Computed values

| compound | space group | case | functional | remark | result |
|---|---|---|---|---|---|
| Li<sub>2</sub>ZrN<sub>2</sub> (lithium zirconium nitride) | #164 | +3% uniaxial strain along [11-20], other dimensions held | DFT (PBEsol) | - | strain energy 9.265 meV atom⁻¹; applied uniaxial stress (σ > 0 for tension) 10.08 GPa |
| ZnSiN<sub>2</sub> | #14 | -1.5% biaxial strain in the (001) plane, other dimensions held | SevenNet-l3i5 (machine-learned potential) | - | strain energy 6.167 meV atom⁻¹; direction-averaged in-plane stress σ<sub>ip</sub> (positive for tension) -6.090 GPa |
| ZrTiS2Se2 | P3m1 | -4.5% biaxial strain in the (0001) plane | MACE-MPA-0+D3(BJ) (machine-learned potential) | - | strain energy 45.76 meV atom⁻¹; direction-averaged in-plane stress σ<sub>ip</sub> (positive for tension) -8.019 GPa |
| HfTi<sub>3</sub>O<sub>8</sub> (hafnium titanium oxide) | #47 | +1.6% uniaxial strain along [010] | DFT (PBEsol) | - | strain energy 3.101 meV atom⁻¹; applied uniaxial stress (σ > 0 for tension) 6.028 GPa |
| CaCdCo<sub>4</sub>O<sub>8</sub> (calcium cadmium cobalt oxide) | #216 | +2% biaxial strain in the (001) plane | SevenNet-0 (machine-learned potential) | - | strain energy 0.774 meV atom⁻¹; direction-averaged in-plane stress σ<sub>ip</sub> (positive for tension) 0.444 GPa |
| Ta<sub>2</sub>TiVC<sub>4</sub> (tantalum titanium vanadium carbide) | #12 | -2.4% uniaxial strain along [010] | PET-OMAD-S (machine-learned potential) | - | strain energy 7.645 meV atom⁻¹; applied uniaxial stress (σ > 0 for tension) -10.11 GPa |
| GaAlO<sub>3</sub> (gallium aluminum oxide) | #161 | -3% uniaxial strain along [0001] | DFT (PBE) | - | strain energy 9.120 meV atom⁻¹ |
| Al<sub>3</sub>Ga<sub>5</sub>As<sub>2</sub>Sb<sub>6</sub> | #6 | +2.4% uniaxial strain along [010] | DFT (PBEsol) | - | strain energy 3.449 meV atom⁻¹; applied uniaxial stress (σ > 0 for tension) 1.752 GPa |
| ZnGeN2 | R-3m | +0.5% biaxial strain in the (10-10) plane | DFT (PBEsol) | - | strain energy 0.670 meV atom⁻¹; direction-averaged in-plane stress σ<sub>ip</sub> (positive for tension) 2.205 GPa |
| InAlSb2 | P-4m2 | +1.5% biaxial strain in the (001) plane | DFT (PBEsol) | - | strain energy 2.913 meV atom⁻¹; direction-averaged in-plane stress σ<sub>ip</sub> (positive for tension) 0.969 GPa |
| Al<sub>2</sub>Ga<sub>6</sub>NP<sub>7</sub> | #6 | -0.8% biaxial strain in the (100) plane | MACE-MPA-0+D3(BJ) (machine-learned potential) | - | strain energy 1.233 meV atom⁻¹; direction-averaged in-plane stress σ<sub>ip</sub> (positive for tension) -1.312 GPa |
| Sr<sub>2</sub>ZrSnO<sub>6</sub> (strontium zirconium tin oxide) | #87 | -1% biaxial strain in the (110) plane | PET-OMat-S (machine-learned potential) | - | strain energy 2.904 meV atom⁻¹; direction-averaged in-plane stress σ<sub>ip</sub> (positive for tension) -3.350 GPa |
| Si2CGe | P3m1 | -1.5% uniaxial strain along [0001] | CHGNet 0.3.0 (machine-learned potential) | doubtful: it relaxed to a cell whose proportions differ from the given one's by over 8% | strain energy 1.248 meV atom⁻¹; applied uniaxial stress (σ > 0 for tension) -1.657 GPa |
| Sn<sub>2</sub>GeSi<sub>7</sub> | #160 | -1.5% biaxial strain in the (0001) plane | GFN1-xTB (tight binding) | - | strain energy 4.091 meV atom⁻¹; direction-averaged in-plane stress σ<sub>ip</sub> (positive for tension) -1.673 GPa |
| Mg<sub>7</sub>Ta intermetallic | #225 | +3% uniaxial strain along [001] | MACE-MPA-0 (machine-learned potential) | - | strain energy 1.783 meV atom⁻¹; applied uniaxial stress (σ > 0 for tension) 0.969 GPa |
| CdZnTe2 | R3m | +3.6% shear strain between [1-100] and [0001] | PET-OMat-S (machine-learned potential) | - | strain energy 1.905 meV atom⁻¹; τ 0.519 GPa |
| Ga<sub>2</sub>AlAs<sub>3</sub> (gallium aluminum arsenide) | #156 | +2.4% biaxial strain in the (0001) plane, other dimensions held | GFN1-xTB (tight binding) | - | strain energy 11.02 meV atom⁻¹; direction-averaged in-plane stress σ<sub>ip</sub> (positive for tension) 2.968 GPa |
| orthorhombic BaI<sub>2</sub> | - | +1.5% biaxial strain in the (001) plane | DFT (PBE) | - | strain energy 1.623 meV atom⁻¹; direction-averaged in-plane stress σ<sub>ip</sub> (positive for tension) 0.401 GPa |
| C | - | two-dimensional (2D) nanosheet, +3% uniaxial strain along a shortest lattice vector | PET-MAD-S 1.6 (machine-learned potential) | - | strain energy 20.38 meV atom⁻¹; σ<sub>2D</sub> (uniaxial, tensile positive) 8.126 N/m |
| Al5PAs4 | R3m | -1% biaxial strain in the (0001) plane | PET-OMat-S (machine-learned potential) | - | strain energy 2.305 meV atom⁻¹; direction-averaged in-plane stress σ<sub>ip</sub> (positive for tension) -1.629 GPa |
| Ga4SbAs3 | P-43m | -1.5% uniaxial strain along [110] | DFT (PBEsol) | - | strain energy 1.707 meV atom⁻¹; applied uniaxial stress (σ > 0 for tension) -1.503 GPa |
| zinc-blende CdS | F-43m | -3% biaxial strain in the (001) plane | DFT (PBE) | - | strain energy 7.851 meV atom⁻¹; direction-averaged in-plane stress σ<sub>ip</sub> (positive for tension) -1.528 GPa |
| WMoO<sub>6</sub> (tungsten molybdenum oxide) | #25 | -3% biaxial strain in the (001) plane | DFT (PBEsol) | doubtful | strain energy 34.51 meV atom⁻¹ |
| Mg<sub>2</sub>AsI | #160 | -3% uniaxial strain along [11-20] | DFT (PBEsol) | - | strain energy 3.376 meV atom⁻¹; applied uniaxial stress (σ > 0 for tension) -1.161 GPa |
| TaSrP<sub>2</sub>Cl | #46 | +3.6% biaxial strain in the (001) plane | DFT (PBEsol) | - | strain energy 20.49 meV atom⁻¹; direction-averaged in-plane stress σ<sub>ip</sub> (positive for tension) 3.885 GPa |
| InAl<sub>2</sub>As<sub>3</sub> (indium aluminum arsenide) | #156 | +2.4% uniaxial strain along [0001] | DFT (LDA) | - | strain energy 4.996 meV atom⁻¹; applied uniaxial stress (σ > 0 for tension) 2.800 GPa |
| CdSiMoO<sub>6</sub> | #149 | +3.6% uniaxial strain along [1-100], other dimensions held | PET-OMat-S+D3(BJ) (machine-learned potential) | - | strain energy 12.74 meV atom⁻¹; applied uniaxial stress (σ > 0 for tension) 9.633 GPa |
| PbSnO<sub>2</sub> (lead tin oxide) | - | two-dimensional (2D) nanosheet, +1.5% uniaxial strain along a shortest lattice vector | MACE-MPA-0 (machine-learned potential) | - | strain energy 0.028 meV atom⁻¹; σ<sub>2D</sub> (uniaxial, tensile positive) 0.016 N/m |
| Zn<sub>5</sub>Ge (zinc germanide) | #155 | +2.25% biaxial strain in the (0001) plane | DFT (PBE) | doubtful | strain energy 6.153 meV atom⁻¹ |
| Ba<sub>2</sub>BiTaO<sub>6</sub> (barium bismuth tantalum oxide) | #12 | -1.5% biaxial strain in the (100) plane, other dimensions held | PET-OMAD-S (machine-learned potential) | - | strain energy 7.521 meV atom⁻¹; direction-averaged in-plane stress σ<sub>ip</sub> (positive for tension) -5.346 GPa |
| Ni<sub>3</sub>Zn<sub>3</sub>Ge<sub>2</sub> (nickel zinc germanide) | #25 | +1.12% shear strain between [001] and [010] | PET-OMAD-S (machine-learned potential) | - | strain energy 0.237 meV atom⁻¹; τ 0.530 GPa |
| Al<sub>2</sub>PAs | #156 | -2% uniaxial strain along [0001] | PET-MAD-S 1.6 (machine-learned potential) | - | strain energy 4.025 meV atom⁻¹; applied uniaxial stress (σ > 0 for tension) -3.015 GPa |